amorphous SiO2/largely crystalline HfO2 with an oxide layer whose cations are 75% Be and 25% In was studied in r²SCAN (remark: a learned potential made the glass), where its threshold-voltage change (ΔVTH) equals 0.143 V, its increase in total thickness (Δd) equals 1.472 angstrom and its per-cation energy referenced to the corresponding crystalline oxide equals 0.478 eV.
Within r²SCAN, amorphous SiO2/largely crystalline HfO2 with an oxide layer whose cations are 75% Nb and 25% Y (remark: a learned potential made the glass) is found to have a threshold-voltage change (ΔVTH) of -0.268 V, an increase in total thickness (Δd) of 3.158 angstrom and a per-cation energy referenced to the corresponding crystalline oxide of -0.033 eV.
Within r²SCAN, amorphous SiO2/largely crystalline HfO2 with an oxide layer whose cations are 75% Sr and 25% Te (remark: a learned potential made the glass) is found to have a threshold-voltage change (ΔVTH) of -1.175 V, an increase in total thickness (Δd) of 2.790 angstrom and a per-cation energy referenced to the corresponding crystalline oxide of -0.964 eV.
Within r²SCAN, amorphous SiO2/largely crystalline HfO2 with an oxide layer whose cations are 75% In and 25% Ge (remark: a learned potential made the glass) is found to have a threshold-voltage change (ΔVTH) of -0.143 V, an increase in total thickness (Δd) of 2.465 angstrom and a per-cation energy referenced to the corresponding crystalline oxide of 0.346 eV.
Within r²SCAN, amorphous SiO2/largely crystalline HfO2 with an oxide layer of 3.6×10¹⁴ cations/cm², of which 50% are Ge and 50% are V (remark: a learned potential made the glass; this method failed its lab check) is found to have a threshold-voltage change (ΔVTH) of -0.140 V, an increase in total thickness (Δd) of 1.690 angstrom and a per-cation energy referenced to the corresponding crystalline oxide of 0.116 eV.
Within r²SCAN, amorphous SiO2/largely crystalline HfO2 with an oxide layer whose cations are 75% Sc and 25% C (remark: a learned potential made the glass) is found to have a threshold-voltage change (ΔVTH) of -0.112 V, an increase in total thickness (Δd) of 2.529 angstrom and a per-cation energy referenced to the corresponding crystalline oxide of 0.174 eV.
Within r²SCAN, amorphous SiO2/largely crystalline HfO2 with an oxide layer of 3.6×10¹⁴ cations/cm², of which 50% are La and 50% are Lu (remark: a learned potential made the glass; this method failed its lab check) is found to have a threshold-voltage change (ΔVTH) of -0.319 V, an increase in total thickness (Δd) of 1.418 angstrom and a per-cation energy referenced to the corresponding crystalline oxide of -0.241 eV.
Within r²SCAN, amorphous SiO2/largely crystalline HfO2 with an oxide layer whose cations are 50% Ge and 50% Sr (remark: a learned potential made the glass) is found to have a threshold-voltage change (ΔVTH) of -0.640 V, an increase in total thickness (Δd) of 2.576 angstrom and a per-cation energy referenced to the corresponding crystalline oxide of -0.610 eV.
Within r²SCAN, amorphous SiO2/largely crystalline HfO2 with an oxide layer of 75% Gd and 25% Th (remark: a learned potential made the glass) is found to have a threshold-voltage change (ΔVTH) of -0.355 V, an increase in total thickness (Δd) of 2.784 angstrom and a per-cation energy referenced to the corresponding crystalline oxide of 0.040 eV.
Within r²SCAN, amorphous SiO2/largely crystalline HfO2 with an oxide layer of 75% Ge and 25% Nb (remark: a learned potential made the glass) is found to have a threshold-voltage change (ΔVTH) of -0.084 V, an increase in total thickness (Δd) of 2.880 angstrom and a per-cation energy referenced to the corresponding crystalline oxide of 0.267 eV.
amorphous SiO2/largely crystalline HfO2 with an oxide layer whose cations are 75% Ta and 25% Sn was studied in r²SCAN (remark: a learned potential made the glass), where its threshold-voltage change (ΔVTH) equals -0.155 V, its increase in total thickness (Δd) equals 3.197 angstrom and its per-cation energy referenced to the corresponding crystalline oxide equals 0.345 eV.
Within r²SCAN, amorphous SiO2/largely crystalline HfO2 with an oxide layer of 3.6×10¹⁴ cations/cm², of which 50% are Ce and 50% are Yb (remark: a learned potential made the glass; this method failed its lab check) is found to have a threshold-voltage change (ΔVTH) of -0.228 V, an increase in total thickness (Δd) of 1.402 angstrom and a per-cation energy referenced to the corresponding crystalline oxide of 0.380 eV.
amorphous SiO2/largely crystalline HfO2 with an oxide layer whose cations are 75% Y and 25% Ga was studied in r²SCAN (remark: a learned potential made the glass), where its threshold-voltage change (ΔVTH) equals -0.229 V, its increase in total thickness (Δd) equals 2.409 angstrom and its per-cation energy referenced to the corresponding crystalline oxide equals 0.007 eV.
amorphous SiO2/largely crystalline HfO2 with an oxide layer of 10.9×10¹⁴ cations/cm², of which 50% are Be and 50% are Nb was studied in r²SCAN (remark: a learned potential made the glass; this method failed its lab check), where its threshold-voltage change (ΔVTH) equals -0.128 V, its increase in total thickness (Δd) equals 3.332 angstrom and its per-cation energy referenced to the corresponding crystalline oxide equals 0.252 eV.
amorphous SiO2/largely crystalline HfO2 with an oxide layer whose cations are 50% Ba and 50% Yb was studied in r²SCAN (remark: a learned potential made the glass), where its threshold-voltage change (ΔVTH) equals -0.922 V, its increase in total thickness (Δd) equals 2.783 angstrom and its per-cation energy referenced to the corresponding crystalline oxide equals -0.804 eV.
the MgO_x-layered amorphous SiO2/largely crystalline HfO2 stack at a cation areal density of 10.9×10¹⁴ cm⁻² was studied in r²SCAN (remark: a learned potential made the glass; this method failed its lab check), where its threshold-voltage change (ΔVTH) equals -0.498 V, its increase in total thickness (Δd) equals 2.233 angstrom and its per-cation energy referenced to the corresponding crystalline oxide equals 0.088 eV.